SeOCl2 in Pmn21, #31 by r²SCAN → calculated min. direct gap 3.77 eV